Simulation summary

According to PBE, an isolated sheet of monoclinic tantalum molybdenum oxide (TaMoO₄) (Pm) (number of layers: 1) has an E_vac − E_F of 7.25 eV.